Calculated properties

r2SCAN gives the Pt 4f XPS peak of Ge1 Pt3 (I4/mcm, no. 140) (reference: platinum, in space group 225) a binding energy E_B (E_F = 0) of 71.60 eV, a core-level binding energy shift of 0.53 eV, an initial-state CLS of 0.02 eV and a screening contribution to the core-level shift of 0.51 eV.
HSE06 + SOC predicts that hole-type charge carriers in O8 Sn3 Zn2 (C2/m, no. 12) has a Seebeck coefficient (1e+18 cm⁻³ doping, 900 K) of 856 uV/K, a Seebeck coefficient (1e+19 cm⁻³ doping, 900 K) of 658 uV/K, a Seebeck coefficient (1e+20 cm⁻³ doping, 900 K) of 460 uV/K and a Seebeck coefficient (1e+21 cm⁻³ doping, 900 K) of 262 uV/K.